Calculated properties

crystal & space group & case & theory & remark & result \\
\hline
amorphous MoO3 with 4.1 OH/nm² (model of the native oxide on Mo) & - & Hf(NO3)4 adsorbed, lateral cell area: 1.46 nm² & transition-state theory on HSE06-D3(BJ)//r2SCAN+rVV10 & not checked against measurements; one patch of a glass that a learned potential made & Arrhenius activation energy of molecular desorption at 250 °C 0.77 eV; log10 of the first-order rate constant for molecular desorption in s⁻¹ at 150 °C 10.5; log10 of the first-order rate constant for molecular desorption in s⁻¹ at 250 °C 12.3 \\
gaseous GaCl(NEt2) & - & name: chloro(diethylamido)gallium & ωB97M-V//ωB97X-D3(BJ) & - & Ga 4s AO contribution to the ionized MO (vertical ionization) 35 %; Ga 4p AO contribution to the ionized MO (vertical ionization) 25 %; Cl 3p AO contribution to the ionized MO (vertical ionization) 16 %; N 2p AO contribution to the ionized MO (vertical ionization) 9 %; residual weight of the vertically ionized orbital after projecting out the occupied free-atom shells 6 %; RMS radius of the vertically ionized orbital 1.9 angstrom \\
Y-doped rutile TiO2 with 2 Y replacing Ti and 1 O vacancy per 8 formula units & - & (101) film commensurately strained to a MoO2 substrate, minimum-energy configuration among those examined, P1, ideal rutile crystal axes, single domain, 0 K, all strains held constant & r2SCAN+rVV10 with PBEsol's Born charges and ε∞ & this method missed its lab check; undoped rutile TiO2 comes out much too soft & minimum principal static relative permittivity 13.7; second-largest eigenvalue of the total (electronic + ionic) dielectric tensor 42.9; highest principal value of the static permittivity tensor 44.4 \\
Cl-terminated Si(100)-(2×1) (one Cl per dimer atom) & - & etch step (*Si)2(*SiCl)SiCl → the surface without it + SiCl2(g) (SiCl2 leaving, with its neighbour's Cl; biaxially strained by -2%), periodic slab with a lateral area of 1.14 nm² & RPBE//r2SCAN+rVV10 & r2SCAN+rVV10 missed its lab check on barriers; for the first to leave a perfect terrace & activation energy Ea 3.72 eV; overall activation energy (maximum energy rise from any state to any later state, desorption included) 3.72 eV \\
β-silicon nitride & - & antimony incorporated on the nitrogen sublattice, charge -3, spin 1/2, on the N site with 3 Si at a mean 1.74 Å, about C1 symmetry, nucleus: Si with 3 N at 1.82 to 1.84 Å and 1 Si at 2.40 Å, 3.04 Å from the atom with the most spin & PBEsol on HSE06 geometries & this charge is never the stable one & site spin magnetisation (Voronoi-cell integration) 0.094 electrons \\
SiCl3F(ads) → SiCl2F(ads) + Cl(ads) on Si-terminated RhSi(011) (MnP type, axes b < a < c) & - & - & r2SCAN+rVV10//rev-vdW-DF2 & the same calculation in rev-vdW-DF2 missed its lab check; further bonds break past the saddle & activation energy from the adsorbed reactant 0.87 eV; Ea,app (from the gas-phase reactant) 0.38 eV \\
gaseous TaOI & - & name: iodooxotantalum & r2SCAN-D4//ωB97X-D3(BJ) & not checked against measurements; probably a little low, as the bonds to iodine come out too short & vertical detachment energy (VDE) of the anion 1.88 eV \\
amorphous 2:1:1 indium-gallium-zinc oxide & - & O atom (bonded to 3 In and 1 Ga; 3.43 Å from the defect) at interstitial H (charge +1; as a hydroxyl; nearest metals In at 2.5 Å, Ga at 2.7 Å, In at 2.7 Å, In at 2.8 Å and In at 3.1 Å) & LAK on r2SCAN geometries & such values missed their lab check; a learned potential made the glass & ¹⁷O quadrupole coupling constant (C_Q) -2.44 MHz \\
dehydrated surface of amorphous SiO2 bearing strained, exposed Si centers and 1.4 free OH groups per square nanometer & - & reaction SiH3Cl → SiH3* + Cl*, lateral cell area: 1.45 nm² & HSE06-D3(BJ)//r2SCAN+rVV10 & r2SCAN+rVV10 missed its lab check on barriers; one patch of a glass that a learned potential made; the slab has a lower form & activation barrier relative to the adsorbed state 0.61 eV; transition-state energy relative to the separated reactants 0.06 eV \\
In-Ga-O in the amorphous phase (In:Ga at. ratio 1:2) & - & Ga atom (bonded to 6 O; 3.91 Å from the defect) at an O vacancy holding one H (charge -1; as H on metal; the missing O was bonded to 1 In and 3 Ga; nearest metals In at 2.0 Å, Ga at 2.1 Å, Ga at 2.2 Å, Ga at 2.4 Å and Ga at 3.2 Å) & HSE06 on r2SCAN geometries & such values missed their lab check; a learned potential made the glass; metals trap two of the electrons, and in HSE06 such forms are almost never as stable as charge +1 & ⁷¹Ga quadrupole coupling C_Q (eQV_zz/h) 29.1 MHz \\
wurtzite AlN alloyed with Ga at 8.33% of the cation sites & - & stress-free, Al44Ga4N48 SQS supercell, one configuration & r2SCAN+rVV10 & this method missed its lab check & kt2 (electromechanical coupling) 6.0 % \\
fluorinated β-phase Ga2O3(010) with 11.6 F per square nanometre & - & ligand transfer F* + AlCl(CH3)2 → CH3* + AlFCl(CH3), which hands CH3 to a top Ga atom (originally bonded to 3 F and 2 O; already with 1 CH3 in place of as many F), lateral cell area of 1.37 nm² & RPBE//r2SCAN+rVV10 & not checked against measurements; includes a rearrangement after desorption; the ligand ends on another atom; the surface is metastable, as it has a lower form & E_des(product) -1.70 eV \\
rutile GeO2 & P42/mnm & Hf on Ge's site, neutral, 1e20 defects/cm³, averaged over directions & HSE06 (partly with r2SCAN force constants) + T-matrix and Boltzmann transport & the same calculation in r2SCAN missed its lab check & κ_lat at 300 K with boundary scattering (L = 20 nm) 13.1 W m-1 K-1; κ_lat at 300 K with boundary scattering (L = 100 nm) 21.2 W m-1 K-1; κ_lat at 300 K with boundary scattering (L = 1000 nm) 30.0 W m-1 K-1 \\
LuPdIn & P-62m & - & DFT-HSE06 & not checked against measurements & ballistic conductance per unit area across the (0001) plane 0.618 ×10¹⁵ S/m²; ballistic conductance per unit area across the (10-10) plane 0.334 ×10¹⁵ S/m²; ballistic conductance per unit area across the (11-20) plane 0.343 ×10¹⁵ S/m²; ballistic conductance per unit area across the (10-11) plane 0.603 ×10¹⁵ S/m²; ⟨G/A⟩ in the ballistic limit, averaged over all plane normals 0.479 ×10¹⁵ S/m² \\
bare ruthenium(0001) & - & reaction Hf(MeCp)2Me(OMe) → Hf(MeCp)2(OMe)* + Me* (Hf(MeCp)2Me(OMe) = methoxo(methyl)bis(methylcyclopentadienyl)hafnium) at a full inhibitor layer of acetylacetone (enol) (bound by Hacac → C5H7O2* + ½ H2; 2.5 per nm²), lateral cell area: 1.57 nm² & optB88-vdW//r2SCAN+rVV10 & not checked against measurements; from a constrained structure, not a true saddle & transition-state energy relative to the separated reactants -0.06 eV; activation barrier relative to the adsorbed state 1.14 eV; transition-state destabilization by the inhibitor (positive if raised), inhibited minus uninhibited surface at their respective best sites 1.25 eV \\
cubic boron arsenide & - & nitrogen at an interstitial site, lowest-energy state along the hop path & DFT-r2SCAN & a rival form or path lies close; not checked against measurements & lowest principal value of the force dipole tensor at defect charge q = -1, Fermi level at the top of the valence band (positive when it dilates the crystal) 0.5 eV; intermediate principal double-force moment of the defect (elastic dipole, positive = expansive), charge -1, Fermi level at the top of the valence band 3.2 eV; largest eigenvalue of the defect force-dipole tensor at charge -1, with the Fermi level at the valence band edge (positive when the defect expands the lattice) 28.1 eV \\